compound, system, method, remark, thermochemical threshold energy at 0 K [eV]
gas-phase dissociative electron attachment e⁻ + SiMe3(OtBu) → SiMe3⁻ + OtBu, -, r2SCAN-D4//ωB97X-D3(BJ), not checked against measurements, 4.05
gas-phase dissociative electron attachment e⁻ + Te(NMe2)2 → Te(NMe2) + NMe2⁻, -, PBE0-D3(BJ)//ωB97X-D3(BJ), not checked against measurements, 1.24
dissociative attachment process e + NbF₄ → F⁻ + NbF₃ in the gas phase, -, B2GP-PLYP-D3(BJ)//ωB97X-D3(BJ), not checked against measurements; a ground state's spin is unsure, 2.35
gas-phase dissociative electron attachment e⁻ + GeCl4(PMe3) → GeCl3(PMe3) + Cl⁻, -, PBE0-D3(BJ)//ωB97X-D3(BJ), not checked against measurements, -0.37
gas-phase dissociative ionization e⁻ + GaMe(SiMe3) → GaMe + SiMe3⁺ + 2 e⁻, -, B2GP-PLYP-D3(BJ)//ωB97X-D3(BJ), not checked against measurements, 7.44
gas-phase dissociative ionization e⁻ + InMe(Me-amd) → In(Me-amd)⁺ + CH3 + 2 e⁻, "Me-amd: N,N'-dimethylacetamidinato", B2GP-PLYP-D3(BJ)//ωB97X-D3(BJ), not checked against measurements, 7.86
reaction LaO(OH)(g) + e⁻ → LaO⁺(g) + OH(g) + 2e⁻, -, r2SCAN-D4//ωB97X-D3(BJ), not checked against measurements, 9.93
gas-phase DEA reaction IrF₃ + e⁻ → IrF₂⁻ + F, -, CCSD(T)//ωB97X-D3(BJ), not checked against measurements, 0.29